Computed values

| Crystal | Space group | System | Method | Result | experimental value |
|---|---|---|---|---|---|
| Al2 As5 Ga3(010) | Cm, no. 8 | 8.1 Å thick layer | HSE06@PBE | calculated energy gap 1.70 eV | Al0.40Ga0.60As (alloy, F-43m): band gap 1.92 eV (film, 296 K, band-edge photoluminescence peak energy, composition by AES) |
| alpha-tungstia | P4/nmm, no. 129 | neutral interstitial H (H(i)), 32-atom simulation cell, -0.8% equibiaxial strain parallel to (001) | DFT-LDA | cell spin magnetic moment 0.956 μB | - |